First-principles data

PBEsol run on Ta-doped (21-31) twin boundary in hcp Ru, number of solute atoms per unit GB area = 1.07 nm⁻² (remark: the same calculation in r2SCAN missed its lab check) finished: segregation energy at the most stable site, relative to the most stable site in bulk Ru (negative = bound) = -0.64 eV